DFT results

| formula | symmetry | system | method | remark | result |
|---|---|---|---|---|---|
| (0001)-oriented hexagonal NiSe surface | P63/m, hexagonal | film 3.7 angstroms in thickness | MACE-MPA-0 (machine-learned potential) | - | surface energy γ 0.4 J/m^2 |
| tetragonal ZnAuZr2 | P4/mmm, tetragonal | - | r2SCAN meta-GGA | - | a-axis lattice constant 3.131 Å; c 7.748 Å; D_calc 9.721 g/cm3; average distance from each atom to its closest neighbor 2.922 Å; minimum distance between any two atoms 2.901 Å |
| orthorhombic Zn4Pt3La2Mg | C222, orthorhombic | Hg substituting for Zn (Hg_Zn) (site 1 of 3), 1 of 12 replaced | optPBE-vdW | doubtful: it includes the strain energy of another functional's geometry | substitution energy E_sub 0.7 eV |
| (100)-oriented monoclinic AgYS2 surface | C2, monoclinic | film 13.3 angstroms in thickness | TASK | - | ionization potential 6.2 eV |
| tetragonal Al2PdPtCa | P4/nmm, tetragonal | neutral missing Al atom (V_Al) (5-fold site), 30 atoms per supercell | r2SCAN meta-GGA | - | density of states N(E) averaged over approximately EF ± 0.4 eV 0.420 states/eV per atom |
| KScIn2Br6 | R3 | neutral In vacancy (site 1 of 2), 30-atom cell, from the pure elements | WC | doubtful: it includes the strain energy of another functional's geometry | ΔEf 1.1 eV |
| Mg6Cd15Sb2Te19 | P1 | far pair | PET-OMat-S+D3(BJ) (machine-learned potential) | - | pair interaction energy (negative = attractive) 0.631 eV |
| tetragonal Ni4CaGe6 | I-42m, tetragonal | - | MACE-MPA-0 (machine-learned potential) | - | compression modulus 100 GPa |